DFT (r2SCAN) run on Au atom dissolved interstitially in amorphous ZrB2, relaxed from the largest voids, mean over sites (remark: a learned potential made the glass) finished: Bader charge of Au (at rest) = -1.05 e, Bader volume of Au (at rest) = 20.2 Å³, magnetic moment of Au (at rest) = 0 μB, distance from Au to its nearest atom (at rest) = 2.20 Å
DFT (r2SCAN) run on Au atom dissolved interstitially in amorphous Ti35Al15N50, relaxed from the largest voids, mean over sites (remark: a learned potential made the glass) finished: Bader charge of Au (at the easiest hop's saddle) = -0.80 e, Bader volume of Au (at the easiest hop's saddle) = 25.0 Å³, magnetic moment of Au (at the easiest hop's saddle) = 0 μB, distance from Au to its nearest atom (at the easiest hop's saddle) = 2.29 Å